Calculated properties

formula & space group & theory & remark & magnetic moment [μB per atom] \\
\hline
rhombohedral EuUS2 & R-3m & DFT-r2SCAN & the magnetic order is undecided & 2.48 \\